Simulation summary

r2SCAN+rVV10 run on C₁₀H₈N₂O₄Zn (space group #2) finished: elastic stiffness C11 = 37.2 GPa, elastic stiffness C12 = 7.1 GPa, elastic stiffness C13 = 10.6 GPa, elastic stiffness C22 = 30.4 GPa, elastic stiffness C23 = 7.3 GPa, elastic stiffness C33 = 25.9 GPa
r2SCAN shifted to the HSE06 gap run on NiLa₆Ge₂S₁₄ (space group #143) finished: refractive index n (λ → ∞) = 2.47, high-frequency dielectric constant ε_∞ = 6.12, index of refraction at 589 nm = 2.61, long-wavelength birefringence = 0.021, birefringence at 589 nm = 0.026, Abbe number V_d = 14
DFT-r2SCAN run on AgNaSiF₆ (space group #149) finished: enthalpy of formation = -2.85 eV/atom
r2SCAN+U run on Ce₄CBr₂Cl₃ (space group #12) finished: Ce–C nearest-neighbor distance = 2.56 Å, Ce–Cl nearest-neighbor distance = 2.86 Å, Ce–Br nearest-neighbor distance = 3.06 Å